First-principles data

HSE06 on r2SCAN geometries gives an In atom (bonded to 5 O; 2.71 Å from the defect) at interstitial H (charge -1; as a hydroxyl; nearest metals Ga at 2.5 Å, In at 2.7 Å, Zn at 3.0 Å, In at 3.4 Å and In at 3.5 Å) in InGaZnO4 (amorphous, quench rate = 270 K/ps) (remark: such values missed their lab check, which had only other elements; a learned potential made the glass; it may ionize in a larger cell; metals trap two of the electrons, and in HSE06 such forms are almost never as stable as charge +1) a quadrupole coupling C_Q of ¹¹⁵In of -229 MHz.